* hexagonal Zr3MnAl3Si2 [P-62m, No. 189], neutral zirconium antisite on the silicon site (Zr_Si), 27-atom supercell, referenced to the pure elements: PET-OMat-S (machine-learned potential) ΔEf 4.19 eV
* rhombohedral Ca2LaFeO6 [R-3, No. 148], manganese incorporated on the iron sublattice (Mn_Fe), 1 in every 4 substituted: r2SCAN (remark: not the ground state) lattice parameter along the a axis 5.833 angstrom, c-axis lattice parameter 13.46 angstrom, average distance from the dopant site to its 6 nearest neighbors 1.885 angstrom, relative change in volume per atom 0.312 %
* half-Heusler ZrPdGe: evGW0@r2SCAN calculated largest eigenvalue gap in the neighborhood of the Fermi level 1.048 eV, calculated gap between the highest occupied and lowest unoccupied levels 1.048 eV
* tetragonal Ti4TaAl5 (110) [P4/mmm, No. 123], film 7.9 angstroms in thickness: r2SCAN+SOC (remark: doubtful: it includes the strain energy of another functional's geometry) surface energy 1.88 J/m2
* tetragonal Rh3Cu4 (110) [I4/mmm, No. 139], film 5.7 angstroms in thickness: r2SCAN average DOS within approximately ±0.2 eV of the Fermi level 1.371 states/eV per atom
* tetragonal Sr2Au4Ge3As [P-4m2, No. 115], neutral gold vacancy (V_Au) (site 1 of 3), 30-atom supercell, referenced to the pure elements: PBEsol ΔEf 1.10 eV
* tetragonal PdZn8 [I4/mmm, No. 139], neutral interstitial hydrogen (H_i), supercell of 27 atoms, under zinc-rich conditions: PET-OMat-S (machine-learned potential) ΔEf 0.83 eV
* monoclinic Nb8MnReMo2 [C2/m, No. 12]: PBEsol ΔHf -0.13 eV atom⁻¹
* monoclinic TiCrP8 [C2, No. 5]: PBEsol average DOS within approximately ±0.4 eV of the Fermi level 0.402 states/eV per atom, spin polarization near the Fermi level -7.62 %, largest single-site spin moment (m_max) 0.300 μB, mixing enthalpy with respect to C2/c CrP4 and C2/c TiP4 12.32 meV per atom
* LaRh2CoGa4 [R-3m], (11-20) surface, 10.4 Å film: WC electron work function 3.90 eV
* tetragonal Ca2Zn7In [P-4m2, No. 115]: PBEsol average DOS within approximately ±0.4 eV of the Fermi level 0.446 states/eV per atom
* monoclinic V4Ga2BC [Pm, No. 6]: LDA average DOS within approximately ±0.4 eV of the Fermi level 0.521 states/eV per atom